Calculated properties

monoclinic Br2Cs2I4LiSb in Pm by PET-OMat-S (machine-learned potential) (remark: doubtful: the cell and its end members may not have kept one structure) => energy of mixing from Cs2LiSbBr6 and Cs2LiSbI6 in the Amm2 structure -3.750 meV/atom